## Pd4In3Al [P4/mmm], Mg substituting for In (next to 1 Al, 5 In and 8 Pd), 1 in 12
r²SCAN results
a-axis length: 3.142 Å
lattice constant c: 13.40 Å
average of the 14 shortest interatomic distances from the doping site: 2.988 Å
change in cell volume per atom: -0.607 %

## Sr3MgP [Pm-3m], As substituting for P, 1 in 8
r²SCAN results
a-axis length: 5.932 Å
average of the 6 shortest interatomic distances from the doping site: 2.998 Å
change in cell volume per atom: 0.634 %

## monoclinic Mg₂O₇Zn₅ [C2/m], Cd at the Zn position (site 1 of 3), 1 in every 15 substituted
r²SCAN results
a-axis length: 10.02 Å
unit-cell parameter b: 3.021 Å
lattice constant c: 9.083 Å
average of the 6 shortest interatomic distances from the doping site: 2.254 Å
change in cell volume per atom: 1.761 %

## tetragonal Co₂RhTi [P4/mmm]
r²SCAN results
a-axis length: 3.635 Å
lattice constant c: 3.664 Å

## tetragonal Ca₄NSn₂ [I4₁/amd], C at the N position, 1 in every 4 substituted
r²SCAN results
a-axis length: 4.914 Å
lattice constant c: 28.88 Å
average of the 6 shortest interatomic distances from the doping site: 2.462 Å
change in cell volume per atom: 1.452 %

## trigonal Al₂As₃Ga₂Sb [P3m1], Be at the Al position (site 2 of 2), 1 in every 8 substituted
r²SCAN results
a-axis length: 4.042 Å
lattice constant c: 13.47 Å
average of the 4 shortest interatomic distances from the doping site: 2.330 Å
change in cell volume per atom: -1.917 %

## orthorhombic Ir₄MnV₃ [Cmmm]
GGA-PBEsol results
a-axis length: 7.224 Å
unit-cell parameter b: 7.676 Å
lattice constant c: 3.826 Å

## tetragonal CdPb₂SnTe₄ [P4mm]
r²SCAN results
a-axis length: 4.534 Å
lattice constant c: 12.71 Å
crystal density: 7.348 g/cm^3
mean nearest-neighbour distance: 3.084 Å
min. internuclear distance: 2.989 Å

## monoclinic S₂SeZn₃ [Pm]
r²SCAN results
a-axis length: 6.714 Å
unit-cell parameter b: 3.876 Å
lattice constant c: 9.490 Å

## Ga₂STe, two-dimensional (2D) nanosheet
r²SCAN results
a-axis length: 3.870 Å
unit-cell parameter b: 6.621 Å
thickness d from the bottommost to the topmost atom: 5.176 Å

## TaMnTe2, sheet
GGA-PBEsol results
a-axis length: 6.139 Å
unit-cell parameter b: 7.839 Å
thickness d from the bottommost to the topmost atom: 4.585 Å

## trigonal PbS₂Zn [P3m1]
r2SCAN+D3(BJ) results
a-axis length: 3.862 Å
lattice constant c: 15.21 Å

## Ti2TaCo3 [P4/mmm], Mg substituting for Ti, 1 in 8
GGA-PBEsol results
a-axis length: 2.862 Å
lattice constant c: 9.447 Å
average of the 8 shortest interatomic distances from the doping site: 2.548 Å
change in cell volume per atom: -0.034 %

## trigonal Ge₃O₉TiZr₂ [P3], Sn at the Ge position (site 2 of 3), 1 in every 9 substituted
HSE results
a-axis length: 5.697 Å
lattice constant c: 7.264 Å
average of the 3 shortest interatomic distances from the doping site: 2.250 Å
change in cell volume per atom: 0.379 %

## rhombohedral La₂Se₃ [R-3c]
HSE results
a-axis length: 7.620 Å
lattice constant c: 19.94 Å
crystal density: 5.114 g/cm^3
mean nearest-neighbour distance: 2.980 Å
min. internuclear distance: 2.980 Å
expt.: La2Se3 (cubic, I-43d): density = 6.15 g/cm³

## Y3O4Br [Cmcm]
HSE results
a-axis length: 4.061 Å
unit-cell parameter b: 11.70 Å
lattice constant c: 11.59 Å

## orthorhombic BiCuHfS₄ [Imma]
r²SCAN results
a-axis length: 7.491 Å
unit-cell parameter b: 7.589 Å
lattice constant c: 10.90 Å

## trigonal CuPd₂Sc₃ [P-3m1]
r²SCAN results
a-axis length: 4.632 Å
lattice constant c: 11.37 Å
crystal density: 6.467 g/cm^3
mean nearest-neighbour distance: 2.825 Å
min. internuclear distance: 2.817 Å

## cubic H₆Li₂Pt [Fm-3m], Cr at the Pt position, 1 in every 8 substituted
r²SCAN results
a-axis length: 6.691 Å
average of the 6 shortest interatomic distances from the doping site: 1.675 Å
change in cell volume per atom: 0.008 %

## HfTe5, sheet
HSE results
a-axis length: 3.970 Å
unit-cell parameter b: 14.18 Å
thickness d from the bottommost to the topmost atom: 4.017 Å

## trigonal Ge₅Si [P31m], Al at the Si position, 1 in every 6 substituted
r²SCAN results
a-axis length: 6.880 Å
lattice constant c: 6.557 Å
average of the 4 shortest interatomic distances from the doping site: 2.451 Å
change in cell volume per atom: 0.590 %

## rhombohedral Ga₂Se₆Zn₃ [R3], Li at the Zn position, 1 in every 9 substituted
r²SCAN results
a-axis length: 6.887 Å
lattice constant c: 19.30 Å
average of the 4 shortest interatomic distances from the doping site: 2.479 Å
change in cell volume per atom: 0.134 %

## alpha-Ti [P63/mmc], As substituting for Ti, 1 in 36
r²SCAN results
a-axis length: 2.927 Å
lattice constant c: 4.624 Å
average of the 12 shortest interatomic distances from the doping site: 2.855 Å
change in cell volume per atom: -0.882 %

## rhombohedral Al₂Au₄LaZn [R-3m], Ga at the Zn position, 1 in every 4 substituted
r²SCAN results
a-axis length: 4.398 Å
lattice constant c: 27.72 Å
average of the 8 shortest interatomic distances from the doping site: 2.716 Å
change in cell volume per atom: 0.346 %

## rhombohedral Al₅AsP₃Sb [R3m]
r²SCAN results
a-axis length: 3.996 Å
lattice constant c: 49.10 Å

## cubic Nb₃Ni [Pm-3n], Fe at the Ni position, 1 in every 8 substituted
r²SCAN results
a-axis length: 5.068 Å
average of the 12 shortest interatomic distances from the doping site: 2.819 Å
change in cell volume per atom: -0.075 %

## trigonal C₂Ga₂MnTa₃ [P3m1]
r²SCAN results
a-axis length: 3.094 Å
lattice constant c: 13.20 Å

## trigonal Au₄In₃Sb₃ [P3m1]
GGA-PBEsol results
a-axis length: 4.556 Å
lattice constant c: 13.15 Å
crystal density: 10.52 g/cm^3
mean nearest-neighbour distance: 2.814 Å
min. internuclear distance: 2.765 Å

## rhombohedral C₂Cr₂N₃Ti₃ [R-3m]
r²SCAN results
a-axis length: 3.016 Å
lattice constant c: 36.02 Å

## trigonal H₆MnNaRb₂ [P-3m1]
r²SCAN results
a-axis length: 6.006 Å
lattice constant c: 5.585 Å

## FeBi2HfO6 [P21/c], Sn substituting for Bi, 1 in 8
r²SCAN results
a-axis length: 5.661 Å
unit-cell parameter b: 5.833 Å
lattice constant c: 9.785 Å
average of the 3 shortest interatomic distances from the doping site: 2.225 Å
change in cell volume per atom: 0.704 %

## hexagonal LaO₄P [P6₂22]
r²SCAN results
a-axis length: 7.239 Å
lattice constant c: 6.463 Å
expt.: a = 7.1, c = 6.48 Å (hexagonal)